Task: estimate the r2SCAN meta-GGA result for K₃Pd₂H₃ in R3̄m.
Answer: formation energy per atom -0.1 eV per atom